Computed values

crystal & space group & system & theory & remark & result \\
\hline
InAlP2 (P-4m2) with O on 6.25% of the P sites (1.4×10²¹ cm⁻³) & - & ordered alloy, periodic array of neutral dopants, at the undoped r2SCAN lattice, no spin-orbit coupling & r²SCAN & not checked against measurements & O character of the CBM 0.6 %; conduction band edge spin splitting (minority minus majority) 0.031 eV \\
Ge(110), with one H on each top Ge atom & - & etch step (*Ge)(*GeH)2Ge• + CH3F(g) → (*Ge)(*GeH)2GeF + CH3(g) (the dangling bond taking F from CH3F), 1.36 nm² cell & RPBE//r2SCAN+rVV10 & r2SCAN+rVV10 missed its lab check on barriers; semilocal DFT tends to lower or remove radicals' barriers & activation energy Ea with respect to the adsorbed reactant state 0.97 eV; ETS (relative to separated reactants) 1.05 eV; energy barrier for the back reaction from the adsorbed product complex 0.82 eV; overall energy barrier (largest increase from any state to a subsequent one, including desorption) 1.05 eV \\
a C dangling bond (backed by three Si, a C adatom over a second-layer C) near the interface of nitrided SiO2 on the polar faces of 4H-SiC & - & 0.5 Å into the amorphous SiO2 from interface 1, the Si face, (0001), of 4H-SiC against nitrided SiO2, total charge +1, reaction: C-H → bare C + H in a nearby bond & r2SCAN + transition-state theory with a kT/h prefactor & one path at one site in one model; a route with other bond changes is lower; the bonds that change differ from those named; an end point may not be fully relaxed; more than one step, with one saddle converged; the same calculation in HSE06 missed its lab check & log10 of the zero-point-energy-corrected forward reaction frequency in Hz (s⁻¹) at 125 °C -17.1; log10 of the zero-point-energy-corrected forward reaction frequency in Hz (s⁻¹) at 400 °C -4.6 \\
amorphous In-Zn oxide (In:Zn = 1:3) & - & O atom (bonded to 1 In and 3 Zn; 3.09 Å from the defect) at two interstitial H from a split H2 (charge 0; as one H on metal and a hydroxyl; the metals nearest to either H are Zn at 1.6 Å, Zn at 1.7 Å, Zn at 2.5 Å, Zn at 2.5 Å and In at 2.7 Å) & r²SCAN & such values missed their lab check; a learned potential made the glass; includes a lasting rearrangement of the glass & ¹⁷O quadrupolar coupling constant C_Q -2.13 MHz; asymmetry parameter of the nuclear quadrupole interaction 0.41 \\
single interstitial Ti atom in a-Ga2O3 & - & charge +4 e, most stable site in each amorphous cell, cell-averaged & r²SCAN & a learned potential made the glass & Bader charge on the Ti atom 2.34 e; total magnetic moment 0.0 μB \\
amorphous multicomponent oxide with In, Ga and Zn cations in a mole ratio of 3:2:1 & - & Zn atom (neighbours O at 1.98, 1.98 and 1.99 Å; H at 1.67 Å; nearest metal Zn at 3.15 Å; 1.67 Å from the defect) at an O vacancy with one H 2.4 Å away (charge -1; as H on metal; the missing O was bonded to 1 In, 1 Ga and 2 Zn; the metals nearest to the vacant site are In at 1.7 Å, In at 1.9 Å, Ga at 2.5 Å, In at 2.5 Å and In at 3.4 Å) & HSE06 ΔSCF on r2SCAN geometries & not checked against measurements; a learned potential made the glass; it may ionize in a larger cell; metals trap two of the electrons, and in HSE06 such forms are almost never as stable as charge +1; without the cell's charged background, about 0.2 eV higher per unit of positive charge & Zn 2p binding energy relative to the average for zinc in the defect-free film 0.00 eV \\
W(110) + 3.5 N/nm² (adsorbed on the bare surface) & - & 0.85 nm² surface cell & rev-vdW-DF2//r2SCAN+rVV10 & r2SCAN+rVV10 missed its lab check on level shifts & work function Φ 5.23 eV; ΔWF vs. unmodified surface 0.23 eV \\
zircon-type ZrSiO4 & - & (Va(O)–N(O)) defect complex, charge 0, spin 1/2, about Cs symmetry, nucleus: Zr with 6 O at 2.07 to 2.27 Å and 1 N at 2.12 Å, 3.06 Å from the atom with the most spin & DD-PBE0 on HSE06 geometries & this charge is never the stable one; the isotropic part is numerically unsure by about 3 MHz; the isotropic part lacks core polarization & ⁹¹Zr isotropic hyperfine coupling constant 13.4 MHz \\
β-Ga2O3 & C2/m & Ca on Ga's site next to a vacancy of O, on the O site with 3 Ga neighbours at a mean 1.91 Å and the Ga site with 6 O neighbours at a mean 2.00 Å, net spin 1 μB at charge +2 and 0 μB at charge +1, in a metastable form at charge +2 & HSE & - & offset ΔQ of the potential energy curve minima for charge states +2 and +1 2.86 amu^½ Å; max. atomic displacement, +2/+1 0.20 Å \\
magnesium oxide (MgO) & Fm-3m & point defect Ag(Mg), spin state with total moment 1 μB for defect charge 0 and 0 μB for defect charge -1 & HISS & from an extrapolated curve; such barriers missed their lab check, and real ones can be far lower & hole capture barrier Eb (classical, CCD, initial charge state q = -1) 0.68 eV \\
interstitial N at the coincidence interface of Si-terminated CoSi2(111) with bcc Ta(110) & - & solute coverage 1 atom per 1.22 nm², 5:8 coincidence cell, 24.7° rotation, Ta strained 0.5% and -1.5% & GGA-PBEsol & not checked against measurements; an idealized interface, with no sites tried inside the Ta & segregation energy from its most stable form, which pushes one Co off its site into an interstice, in bulk CoSi2 (negative if bound) (most stable site) -3.42 eV \\
monoclinic zirconia & P21/c & point defect In(Zr), charge +1, spin 1, about C1 symmetry, nucleus: Zr with 7 O at 2.08 to 2.21 Å, 3.75 Å from the atom with the most spin & PBEsol on HSE06 geometries & a lower, rearranged state exists; the isotropic part is numerically unsure by about 3 MHz; the isotropic part lacks core polarization & ⁹¹Zr isotropic hyperfine coupling constant 5.31 MHz \\
a shorted capacitor of polar (Pca21) ZrO2 (001) between Mo(110) electrodes & - & 8 cation planes thick, bcc Mo strained to fit the film, abrupt single-domain model, polarization counted from cubic fluorite, with 1/2 F added for each outermost cation at its top interface, polarized toward the top interface & r2SCAN+rVV10 & not checked against measurements & change in electron barrier height at the top interface relative to the stoichiometric interface 0.15 eV \\
intralayer Ru interstitial in free-standing monolayer 2H-MoS2 & - & - & HSE & - & equilibrium charge state at midgap 0.00 e; maximum stable defect charge q_max 1 e; stable charge state, min. 0.00 e \\
amorphous In-Ga-Zn oxide (In:Ga:Zn = 1:1:2) & - & In atom (with a share of the trapped electrons; neighbours O at 2.14, 2.20, 2.31 and 2.34 Å; nearest metal Zn at 2.75 Å; 1.69 Å from the defect) at an O vacancy with one H 4.3 Å away (charge -1; as H on metal; the missing O was bonded to 2 In and 2 Zn; the metals nearest to the vacant site are In at 1.7 Å, Zn at 1.9 Å, Zn at 2.0 Å, Zn at 2.6 Å and Zn at 3.3 Å) & r²SCAN & a learned potential made the glass; it may ionize in a larger cell; metals trap two of the electrons, and in HSE06 such forms are almost never as stable as charge +1; includes a lasting rearrangement of the glass & change in atomic-sphere s occupancy Δns (same atom, with the defect minus without) 0.14 \\
shorted MIM capacitor with a wurtzite Al0.67Sc0.33N(0001) dielectric and Mo(110) electrodes & - & 8 cation planes thick, ordered alloy with zigzag chains of the rarer cation, bcc Mo strained to fit the film, abrupt single-domain model, polarized from bottom to top, with one N vacancy in the layer of cation plane 4 from the bottom, one per 83 Å², neutral cell, planes counted from the interface that the polarization points away from & r2SCAN+rVV10 & not checked against measurements & Fermi-level density of states of cation layer 7 0.012 per eV per cation; Fermi-level density of states of cation layer 8 0.057 per eV per cation \\
polar orthorhombic HfO2 (space group 29) with cation-site Sc at 12.5% and compensating O vacancies on 3.12% of the O sublattice & - & (001) film, 0% biaxial strain, Hf28Sc4O62 SQS cell, homogeneous polarization switching with polar and spacer layers interchanged & HSE06 on r2SCAN+rVV10 geometries & - & calculated band gap (at the transition state) 5.40 eV \\
crystalline NiO & Fm-3m & etch reaction NiO(s) + 2 HCl(g) + pyridine(g) → NiCl2(py)(g) + H2O(g) (py = pyridine) & HSE06-D3(BJ)//r2SCAN+rVV10 & only r2SCAN+rVV10 has a lab check's verdict & overall ΔE per removed atom -0.51 eV \\
amorphous CaMgSi2O6 network & - & reaction Mg-O + HF → Mg-F + H-O of one molecule with one Mg-O bond, at one 1.91 Å bond picked for a low product, with the attacked Mg bonded to 5 O, and the leaving O to 1 Si, 1 Mg and 1 Ca at angles of 98° and 123° to the bond & r2SCAN+rVV10 & a learned potential made the glass; other bonds change too; the molecule falls apart with no barrier; the attacked bond doesn't fully break & ZPE correction to the reaction energy (from the gas-phase molecule and pristine glass) 0.11 eV \\
the aqueous oxidation of the Ge-Si bond of Ge(SiH3)(OH)2-SiH3 (a cluster model of SiGe) by H2O2 & - & 6 further explicit waters, etchant at 1 mol/L, multistep oxidation & ωB97M-V/C-PCM//B3LYP-D4 & this method missed its lab check; the change with temperature is unreliable; ωB97M-V's barriers for Ge and SiGe are far above those from measured etch rates & log10 of the Eyring rate constant per bond (s⁻¹) at 80 °C and 1 M etchant -2.4 \\
silver (Ag) & Fm-3m & sheared along [110] on (001), cell otherwise free to relax & r²SCAN & past the first instability in r2SCAN & lowest phonon frequency at 14% shear strain (small-supercell wavevectors, translational modes excluded, negative if imaginary) 0.82 THz; lowest phonon frequency at 17.5% shear strain (small-supercell wavevectors, translational modes excluded, negative if imaginary) -0.40 THz \\
o-hafnium oxide & Pca21 & point defect C(O), O site, CN = 4 (Hf), d_avg = 2.18 Å, M = 1 μB (q = +3), 0 μB (q = +2) & r²SCAN & it has rearranged away from the named sites & offset ΔQ of the potential energy curve minima for charge states +3 and +2 2.93 amu^½ Å; max. atomic displacement, +3/+2 0.17 Å \\
Co substituting for Al at the Σ7 (321)[-111] symmetric tilt grain boundary in CsCl-type RuAl & - & 1 solute atom per 1.00 nm² & r²SCAN & not checked against measurements; the host has moments that may be an artifact & Rice-Wang strengthening energy per solute atom (positive = strengthening, negative = embrittling), solute in its most stable site on either fracture surface 0.15 eV; ΔW_sep (solute at its lowest-energy fracture-surface site) 0.02 J/m²; FS segregation energy of the solute from a substitutional site in bulk RuAl, minimum-energy site on either fracture surface (negative = bound) -0.07 eV \\
the gas-phase dissociative ionization e⁻ + Co(EtCp)H → CoH⁺ + EtCp + 2 e⁻ & - & - & CCSD(T)//ωB97X-D3(BJ) & not checked against measurements & Eth (thermochemical, 0 K) 11.56 eV \\
Si3N4(0001) (beta phase) with surface concentrations of 6.0 × 10¹⁴ F/cm² and 6.0 × 10¹⁴ NH/cm² & - & ligand transfer F* + SiCl3(CH3) → Cl* + SiFCl2(CH3), which hands Cl to a top Si atom (originally bonded to 3 N and 1 F), 1.50 nm² surface cell & transition-state theory on r2SCAN+rVV10 & this method missed its lab check on barriers & log10 of the gas-surface reaction rate per open site in s⁻¹ at 1 Torr and 150 °C, gas phase as the initial state -23.4; log10 of the gas-surface reaction rate per open site in s⁻¹ at 1 Torr and 250 °C, gas phase as the initial state -18.9; log10 of the gas-surface reaction rate per open site in s⁻¹ at 1 Torr and 350 °C, gas phase as the initial state -15.8; common logarithm of the elementary-step rate constant in s⁻¹ at 150 °C, referenced to the adsorbed state -16.3; common logarithm of the elementary-step rate constant in s⁻¹ at 250 °C, referenced to the adsorbed state -11.0; common logarithm of the elementary-step rate constant in s⁻¹ at 350 °C, referenced to the adsorbed state -7.4 \\
Al(CH2CHCH2)(CH3CH(CH2)CH3)2 adsorbed on the Al-terminated (10-11) surface of Ni2Al3 & - & - & RPBE//rev-vdW-DF2 & the same calculation in rev-vdW-DF2 missed its lab check on binding energies; some starts fell apart, so it may be short-lived & harmonic free energy of adsorption at 10 Pa and 200 °C 0.69 eV; harmonic free energy of adsorption at 10 Pa and 300 °C 1.01 eV; harmonic free energy of adsorption at 10 Pa and 400 °C 1.32 eV \\
Sb6 adsorbed on single-layer 1T-SnS2 & - & adsorption only, no surface reaction & HSE06+D3(BJ)//r2SCAN+rVV10 & the same calculation in r2SCAN+rVV10 missed its lab check; the flat form isn't level & energy difference between heaped or upright and flat-lying structures (former minus latter) -1.91 eV \\
wurtzite aluminum nitride & - & (H(i)–Hf(Al)) defect complex, charge 0, atom: Hf with 1 H at 1.85 Å and 4 N at 2.04 to 2.11 Å, part of the defect & HSE06 ΔSCF on r2SCAN geometries & such values missed their lab check, which had only other elements; the frozen core may make Hf's shifts 10 to 20% too large & ΔEB(Hf 4f) relative to Hf_Al (q = +1) -0.92 eV \\
In in place of one Ti atom 2.2 Å below the TiN(100) surface & - & - & r2SCAN+rVV10 on rescaled rev-vdW-DF2 geometries & the same calculation in rev-vdW-DF2 missed its lab check on pure metals & substitutional incorporation energy (In source: gaseous InH3 minus 3/2 H2, Ti sink: crystalline Ti) 4.22 eV; energy of the impurity at this site relative to the same kind of site 4.2 Å deep (negative means more stable here) 0.22 eV \\
clean Co(0001) & - & Cl atom (bonded to B, and to Co of the surface; one of 3 alike) of intact adsorbed BCl3, adsorption density 1.19 nm⁻² & r2SCAN ΔSCF on r2SCAN+rVV10 geometries & its lab check passed, but had no case like this; at best metastable, as a reacted form is lower & BE(Cl 2p3/2) relative to the Fermi edge with single-line experimental calibration 199.00 eV \\
Mo(CH2CHCH2)Cp(CO)2 adsorbed on Mo(111) & - & - & detailed balance with unit sticking on optB88-vdW//rev-vdW-DF2 & the same calculation in rev-vdW-DF2 missed its lab check on binding energies; some starts fell apart, so it may be short-lived & base-10 logarithm of the desorption rate constant in s⁻¹ at 200 °C -29.6; base-10 logarithm of the desorption rate constant in s⁻¹ at 300 °C -20.8; base-10 logarithm of the desorption rate constant in s⁻¹ at 400 °C -14.7 \\
W solute at the fcc Ir Σ5 (001) twist boundary & - & substituted for Ir, areal solute concentration 1.35 atoms/nm² & PBEsol + Landauer transport & the same calculation in r2SCAN missed its lab check on pure metals' clean boundaries; may not be converged & segregation-induced change in GB specific resistance 0.059 fΩ m²; AR 0.660 fΩ m²; electron reflection coefficient R (mean) 57.4 %; specific Landauer conductance (per unit area) 0.8699 ×10¹⁵ S/m² \\